[r2SCAN] hcp cadmium metal (P6₃/mmc, hexagonal): lowest optical-branch frequency at the BZ center (negative for an imaginary mode) = 35.40 1/cm
[r2SCAN] Si₄CSn₃ (Pmm2, orthorhombic): length of lattice vector a = 3.933 Å, cell length b = 7.988 Å, c-axis length = 5.590 Å, density ρ = 4.543 g/cm^3, average nearest-neighbor distance = 2.258 Å, minimum distance from Si to its nearest neighbors = 1.922 Å